Calculated properties

r²SCAN-D4//PBE0-D3(BJ) gives the gas-phase reaction IrHF2 → IrF + HF (remark: not checked against measurements; the saddle lies below the separated products) a one-step activation enthalpy at 298 K of 154.2 kJ/mol. r²SCAN+rVV10//PBE0-D3(BJ) gives the gas-phase reaction Al(C2H5)2(EtCp) → AlH(C2H5)(EtCp) + C2H4 (remark: the same calculation in ωB97M-V missed its lab check on main-group barriers) a ΔH‡(298 K), single step of 144.7 kJ/mol. r²SCAN-D4//ωB97X-D3(BJ) gives the formation of CuH2Cl from CuCl and H2 by gas-phase oxidative addition (remark: the same calculation in ωB97M-V missed its lab check on activation energies) a ΔH‡ (298 K, triplet path, vs. separated reactants) of 251.2 kJ/mol. optB88-vdW//PBE0-D3(BJ) gives the gas-phase reaction cyclo[CH2CH2CH2CH2CHCH] → chd + H2 (chd: 1,3-cyclohexadiene) (remark: the same calculation in ωB97M-V missed its lab check on main-group barriers) a ΔH‡(298 K), single step of 218.7 kJ/mol. optB88-vdW//ωB97M-V predicts that the gas-phase reaction SiH2Br2 → SiHBr + HBr (remark: the same calculation in ωB97M-V missed its lab check on main-group barriers; the saddle lies below the separated products) has a ΔH‡(298 K), single step of 228.5 kJ/mol. r²SCAN-D4//PBE0-D3(BJ) predicts that the gas-phase reaction IrCp(chd) + H2 → IrH(chd) + CpH (chd: 1,3-cyclohexadiene) (remark: not checked against measurements; the saddle lies below the separated products; oxidative addition wasn't searched) has a ΔH‡ (298 K), one step, relative to separated reactants of 125.5 kJ/mol. r²SCAN-D4//ωB97X-D3(BJ) predicts that the formation of Rh(C2H5)ClI(PF3) from RhCl(PF3) and CH3CH2I by gas-phase oxidative addition (remark: the same calculation in ωB97M-V missed its lab check on activation energies; backside and radical paths weren't searched) has a ΔH‡ (298 K, triplet path, vs. separated reactants) of -33.6 kJ/mol. PBE0-D3(BJ) predicts that the gas-phase reaction Li(NEtMe) → LiH + MeN=CHMe (remark: not checked against measurements; the saddle lies below the separated products) has a one-step activation enthalpy at 298 K of 84.6 kJ/mol and a single-step entropy of the transition state relative to the reactants at 298 K and 1 bar of 5 J/(mol K). ωB97M(2)//PBE0-D3(BJ) predicts that the gas-phase reaction Ga(tBu)3 → GaH(tBu)2 + Me2C=CH2 (remark: the same calculation in ωB97M-V missed its lab check) has a one-step activation enthalpy at 298 K of 146.2 kJ/mol. PW6B95-D3(BJ)//ωB97X-D3(BJ) predicts that the gas-phase oxygen transfer Ru(tmm)(CO)2 + N2O → RuO(tmm)(CO)2 + N2 (tmm: trimethylenemethane) (remark: the same calculation in ωB97M-V missed its lab check on activation energies) has an enthalpy barrier at 298 K with respect to the free reactants on the singlet potential energy surface of 128.5 kJ/mol. ωB97M(2)//PBE0-D3(BJ) predicts that the gas-phase reaction CdMe2 + HF → CdMeF + CH4 (remark: not checked against measurements; the barrier from the reactants' complex may be much higher) has a ΔH‡ (298 K), one step, relative to separated reactants of 39.9 kJ/mol. r²SCAN-D4//PBE0-D3(BJ) predicts that the gas-phase reaction InMe2(nPr) → InHMe2 + propene (remark: not checked against measurements) has a one-step activation enthalpy at 298 K of 123.7 kJ/mol. ωB97M-V//PBE0-D3(BJ) gives the gas-phase reaction Al(NHtBu)3 → Al(NH2)(NHtBu)2 + Me2C=CH2 (remark: not checked against measurements) a one-step activation enthalpy at 298 K of 273.2 kJ/mol, a single-step barrier height in Gibbs free energy at 298 K and 1 bar of 271 kJ/mol, a single-step barrier height in Gibbs free energy at 500 K and 1 bar of 270 kJ/mol and a single-step barrier height in Gibbs free energy at 700 K and 1 bar of 269 kJ/mol. r²SCAN-D4//ωB97X-D3(BJ) predicts that the formation of Ru(SiH2Cl)Cl(CO)4 from Ru(CO)4 and SiH2Cl2 by gas-phase oxidative addition (remark: the same calculation in ωB97M-V missed its lab check on activation energies) has an enthalpy barrier at 298 K with respect to the free reactants on the singlet potential energy surface of -1.5 kJ/mol. r²SCAN-D4//PBE0-D3(BJ) predicts that the gas-phase reaction Hf(NMe2)3(OMe) → HfH(NMe2)3 + HCHO (remark: not checked against measurements; the saddle lies below the separated products) has a one-step activation enthalpy at 298 K of 243.6 kJ/mol. PBE0-D3(BJ) gives the gas-phase reaction SiCl3OC(CH3)(CHC(CH3)(O)) → CH3CCC(CH3)O + SiCl3OH (remark: the same calculation in ωB97M-V missed its lab check on main-group barriers) a ΔH‡(298 K), single step of 317.2 kJ/mol and an entropy change on activation at 298 K and 1 bar, one step of 39 J/(mol K). PBE0-D3(BJ)//ωB97X-D3(BJ) gives the gas-phase protolysis WOF4 + HCl → WOClF3 + HF (remark: the same calculation in ωB97M-V missed its lab check on activation energies) an enthalpy barrier at 298 K with respect to the free reactants on the singlet potential energy surface of 41.5 kJ/mol. ωB97M-V//ωB97X-D3(BJ) predicts that the gas-phase reaction SiCl3(CH2CH2CH3) + Si(OH)(OSiH3)3 → Si(OSiH3)3(OSiCl2(CH2CH2CH3)) + HCl (second reactant: a molecular model of a lone silanol; surface modeled: silica) (remark: not checked against measurements; part of the path wasn't followed, so the barrier may be higher) has an enthalpy barrier at 298 K with respect to the free reactants on the singlet potential energy surface of 46.3 kJ/mol. ωB97M-V//ωB97X-D3(BJ) gives the gas-phase formation of PtClI(CO)2 and SiH2ClI from PtCl2(CO)2 and SiH2I2 via ligand exchange (remark: not checked against measurements) an enthalpy barrier at 298 K with respect to the free reactants on the singlet potential energy surface of 71.6 kJ/mol. ωB97M-V//ωB97X-D3(BJ) predicts that the gas-phase formation of WClF5 and SiH2ClF from WF6 and SiH2Cl2 via ligand exchange (remark: not checked against measurements) has an enthalpy barrier at 298 K with respect to the free reactants on the singlet potential energy surface of 118.3 kJ/mol. CCSD(T)//ωB97X-D3(BJ) gives the SiF3 + H2 abstraction channel of the gas-phase H + SiHF3 reaction (remark: the same calculation in ωB97M-V missed its lab check on activation energies) a doublet TS enthalpy relative to isolated reactants (T = 298 K) of 34.8 kJ/mol. r²SCAN-D4//PBE0-D3(BJ) predicts that the gas-phase reaction CH2CHCHCCCH2 → CH2CHCCCCH + H2 (remark: the same calculation in ωB97M-V missed its lab check on main-group barriers) has a ΔH‡(298 K), single step of 328.0 kJ/mol. PBE0-D3(BJ)//ωB97X-D3(BJ) gives the oxidative addition reaction Ir(acac)(g) + SiH2Cl2(g) → Ir(SiH2Cl)(acac)Cl(g) (acac: acetylacetonate) (remark: the same calculation in ωB97M-V missed its lab check on activation energies) an enthalpy barrier at 298 K with respect to the free reactants on the singlet potential energy surface of -94.8 kJ/mol. r²SCAN-D4//PBE0-D3(BJ) predicts that the gas-phase reaction Zr(NEtMe)(OMe)3 → ZrH(OMe)3 + MeN=CHMe (remark: not checked against measurements; the saddle lies below the separated products) has a one-step activation enthalpy at 298 K of 151.2 kJ/mol.